First-principles data

Compound & Symmetry & Case & Functional & Remark & Result \\
\hline
B2 Ba2 Mg1 O6 & R-3m, No. 166 & - & DFT (PBEsol) & - & calculated maximum gap around the Fermi energy 4.850 eV; calculated energy of the lowest unoccupied state relative to the highest occupied state 4.850 eV \\
WMoC & P-3m1 & (10-10) surface, 7.9 Å film & DFT-LDA & doubtful: it includes the strain energy of another functional's geometry & E_surf 3.64 J/m² \\
β-MoSi2 & P6222 & Sn substituting for Si, 5.56% Sn & r2SCAN meta-GGA & - & lattice parameter along the a axis 4.627 Å; cell length c 6.629 Å; average nearest-neighbor distance at the 10-coordinate dopant site 2.708 Å; relative change in volume per atom 2.673 % \\
O2 V1 & I4/m, No. 87 & (100) face, 15.0 Å slab & DFT-LDA & - & net spin moment 0.33 μB per atom \\
F2 Fe1 O2 Sb1 & C2/c, No. 15 & selenium at the oxygen position, 1 out of 12 & r2SCAN meta-GGA & - & total magnetic moment per cell 0.000 Bohr magnetons; max. atomic spin moment m_s 4.088 Bohr magnetons \\
Ag1 Cu2 & I4/mmm, No. 139 & neutral silver vacancy, Cu-rich environment, 27 atoms per supercell & OFR2 & doubtful: it includes the strain energy of another functional's geometry & ΔE_f 1.17 eV \\
Al9 Mg5 & R-3m, No. 166 & - & r2SCAN meta-GGA & - & lattice parameter along the a axis 5.358 Å; cell length c 32.15 Å \\
ordered ScSe0.5S0.5 & P63/mmc, No. 194 & (11-20) face, 9.2 Å slab & r2SCAN meta-GGA & - & WF 2.94 eV \\
Cd1 Cl6 Cr1 Tl1 & P312, No. 149 & (11-20) face, 6.5 Å slab & DFT (PBEsol) & - & calculated E_gap 0.89 eV \\
Pd1 Pt2 Se6 & P-31m, No. 162 & sheet, 2-layer stack & HSE06+D3(BJ) & - & electron affinity 4.73 eV \\
Ga3Bi2SbSe6Te3 & P31m & - & r2SCAN-L & doubtful: it includes the strain energy of another functional's geometry & ΔH_mix relative to GaSbSe2Te (P3m1) and GaBiSe2Te (P3m1) -3.058 meV/atom \\
ordered PtSSe0.5Te0.5 & P3m1, No. 156 & neutral selenium vacancy (site 1 of 2), 36-site supercell, all Δμ = 0 relative to the elemental phases & rVV10 & - & ΔE_f 1.71 eV \\